The (010) surface of monoclinic Ca2PdAu (P21/m) (film thickness 4.5 Å) was studied in PBEsol, where its computed E_gap equals 0.00 eV.
A (101)-cut slab of Ta4GeSi (ca. 8 Å thick, outermost germanium exchanged for palladium) was studied in PBEsol, where its mean NN distance equals 2.576 Å, its distance between the outermost atomic planes equals 6.311 Å and its distance from a substituent to the closest unsubstituted atom of the slab equals 2.628 Å.